{"compound": "MgBiO3", "space_group": "#148", "system": "(11-20) surface, 11.1-Å-thick slab", "method": "MS0", "E_vac − E_CBM [eV]": 4.48}
{"compound": "LaNiBi", "space_group": "F-43m", "system": "(110) surface, 9.4 Å film", "method": "HSE", "E_vac − E_CBM [eV]": 2.75}
{"compound": "Cs2RbScF6", "system": "(110) film, about 13 Å thick (on the ordered crystal's own axes), with Br for the outermost F", "method": "GGA-PBEsol", "E_vac − E_CBM [eV]": 2.52}
{"compound": "HfTiSnS6", "space_group": "#8", "system": "two-dimensional crystal, 1L nanosheet", "method": "rVV10", "remark": "doubtful", "E_vac − E_CBM [eV]": 5.79}
{"compound": "Gd2O3", "system": "(0001) slab, thickness ≈ 12 Å, Se substituted for the outermost O", "method": "LAK", "E_vac − E_CBM [eV]": 5.27}
{"compound": "Cs2PdTe2", "space_group": "#71", "system": "(010) surface, 16.4-Å-thick slab", "method": "r²SCAN", "E_vac − E_CBM [eV]": 3.35}
{"compound": "ZrSn3Se8", "space_group": "#10", "system": "two-dimensional crystal, 2-layer-thick film", "method": "rVV10", "E_vac − E_CBM [eV]": 5.97}
{"compound": "tetragonal CsAgCl2", "system": "(100) surface, 12.4-Å-thick slab", "method": "WC", "E_vac − E_CBM [eV]": 3.08}